First-principles data

Task: estimate the r²SCAN result for Zr8Pd3Cu (P4/mmm).
Answer: volume-normalised absorption cross-section of a small spherical particle in water over 400–700 nm 14 μm²/μm³ and volume-normalised absorption cross-section of a small spherical particle in water over 700–1350 nm 4.0 μm²/μm³

Q: What does r²SCAN give for Rh9Ir2Pd (P4/mmm)?
A: The volume-normalised absorption cross-section of a small spherical particle in water over 400–700 nm is 6.5 μm²/μm³ and the volume-normalised absorption cross-section of a small spherical particle in water over 700–1350 nm is 1.4 μm²/μm³.

Task: estimate the r²SCAN result for Ti2TlC (P63/mmc).
Answer: volume-normalised absorption cross-section of a small spherical particle in water over 400–700 nm 14 μm²/μm³ and volume-normalised absorption cross-section of a small spherical particle in water over 700–1350 nm 4.6 μm²/μm³

Q: What does r²SCAN give for Ba3Zn9Al2 (Immm)?
A: The volume-normalised absorption cross-section of a small spherical particle in water over 400–700 nm is 16 μm²/μm³ and the volume-normalised absorption cross-section of a small spherical particle in water over 700–1350 nm is 4.8 μm²/μm³.

Q: What does r²SCAN give for In6GaSn (P-1)?
A: The volume-normalised absorption cross-section of a small spherical particle in water over 400–700 nm is 4.9 μm²/μm³ and the volume-normalised absorption cross-section of a small spherical particle in water over 700–1350 nm is 1.7 μm²/μm³.

Q: What does r²SCAN give for Ca2Ni3ZnAs4 (P-4m2)?
A: The volume-normalised absorption cross-section of a small spherical particle in water over 400–700 nm is 18 μm²/μm³ and the volume-normalised absorption cross-section of a small spherical particle in water over 700–1350 nm is 9.6 μm²/μm³.

Q: What does r²SCAN give for Ta4NbW3 (Pmmm)?
A: The volume-normalised absorption cross-section of a small spherical particle in water over 400–700 nm is 14 μm²/μm³ and the volume-normalised absorption cross-section of a small spherical particle in water over 700–1350 nm is 4.9 μm²/μm³.

Task: estimate the r²SCAN result for Na3Sr(BO3)2 (P-3m1).
Answer: volume-normalised absorption cross-section of a small spherical particle in water over 400–700 nm 1.8 μm²/μm³ and volume-normalised absorption cross-section of a small spherical particle in water over 700–1350 nm 7.5 μm²/μm³

Task: estimate the r²SCAN result for Ba3Mg3Sn8 (Immm).
Answer: volume-normalised absorption cross-section of a small spherical particle in water over 400–700 nm 15 μm²/μm³ and volume-normalised absorption cross-section of a small spherical particle in water over 700–1350 nm 7.8 μm²/μm³

Q: What does r²SCAN give for Y4Pt3Cu (Pm)?
A: The volume-normalised absorption cross-section of a small spherical particle in water over 400–700 nm is 19 μm²/μm³ and the volume-normalised absorption cross-section of a small spherical particle in water over 700–1350 nm is 6.5 μm²/μm³.

Task: estimate the r²SCAN result for Pd2RhTe4 (C2/m).
Answer: volume-normalised absorption cross-section of a small spherical particle in water over 400–700 nm 21 μm²/μm³ and volume-normalised absorption cross-section of a small spherical particle in water over 700–1350 nm 4.5 μm²/μm³

Task: estimate the r²SCAN result for SrPtSn2 (Cmcm).
Answer: volume-normalised absorption cross-section of a small spherical particle in water over 400–700 nm 19 μm²/μm³ and volume-normalised absorption cross-section of a small spherical particle in water over 700–1350 nm 9.5 μm²/μm³